First-principles data

stannite-type copper cobalt tin sulfide, T = 600 K by r2SCAN => frequency at 50% cumulative lattice thermal conductivity 42 cm-1, frequency at 90% cumulative lattice thermal conductivity 76 cm-1
spinel zinc thiochromite, T = 600 K by r2SCAN => frequency at 50% cumulative lattice thermal conductivity 60 cm-1, frequency at 90% cumulative lattice thermal conductivity 158 cm-1
rhombohedral La₆IrO₁₂ (R-3, no. 148), T = 300 K by r2SCAN => frequency at 50% cumulative lattice thermal conductivity 53 cm-1, frequency at 90% cumulative lattice thermal conductivity 124 cm-1
rhombohedral ZnTe₆O₁₃ (R-3, no. 148), T = 300 K by r2SCAN => frequency at 50% cumulative lattice thermal conductivity 33 cm-1, frequency at 90% cumulative lattice thermal conductivity 184 cm-1
Ca2(CN2)F2 (P-3m1), at 600 K by r2SCAN => frequency at 50% cumulative lattice thermal conductivity 115 cm-1, frequency at 90% cumulative lattice thermal conductivity 237 cm-1
full-Heusler Co₂MnGa, T = 600 K by r2SCAN => frequency at 50% cumulative lattice thermal conductivity 159 cm-1, frequency at 90% cumulative lattice thermal conductivity 233 cm-1
orthorhombic strontium stannate (Pnma, no. 62), T = 600 K by r2SCAN => frequency at 50% cumulative lattice thermal conductivity 68 cm-1, frequency at 90% cumulative lattice thermal conductivity 391 cm-1
tetragonal thallium indium ditelluride (I4/mcm, no. 140), T = 300 K by r2SCAN+rVV10 => frequency at 50% cumulative lattice thermal conductivity 40 cm-1, frequency at 90% cumulative lattice thermal conductivity 155 cm-1
CaMn(SeO4)2 (I-4m2), at 300 K by r2SCAN+U => frequency at 50% cumulative lattice thermal conductivity 69 cm-1, frequency at 90% cumulative lattice thermal conductivity 297 cm-1
FeOCl-type zirconium nitride bromide, T = 300 K by r2SCAN+rVV10 => frequency at 50% cumulative lattice thermal conductivity 93 cm-1, frequency at 90% cumulative lattice thermal conductivity 483 cm-1
orthorhombic MgHgSe₂ (Pmn2₁, no. 31), T = 300 K by r2SCAN+rVV10 => frequency at 50% cumulative lattice thermal conductivity 52 cm-1, frequency at 90% cumulative lattice thermal conductivity 98 cm-1
RuS2 (Pnnm), at 600 K by r2SCAN => frequency at 50% cumulative lattice thermal conductivity 122 cm-1, frequency at 90% cumulative lattice thermal conductivity 272 cm-1
rhombohedral zinc selenide (R3m, no. 160), T = 300 K by r2SCAN => frequency at 50% cumulative lattice thermal conductivity 45 cm-1, frequency at 90% cumulative lattice thermal conductivity 101 cm-1
orthorhombic BaSrMgBi₂ (Cmc2₁, no. 36), T = 300 K by r2SCAN+rVV10 => frequency at 50% cumulative lattice thermal conductivity 30 cm-1, frequency at 90% cumulative lattice thermal conductivity 75 cm-1
hexagonal gallium iodate (P6₃, no. 173), T = 600 K by r2SCAN => frequency at 50% cumulative lattice thermal conductivity 35 cm-1, frequency at 90% cumulative lattice thermal conductivity 116 cm-1
Nb2Pd3Se8 (Pbam), at 300 K by r2SCAN => frequency at 50% cumulative lattice thermal conductivity 39 cm-1, frequency at 90% cumulative lattice thermal conductivity 93 cm-1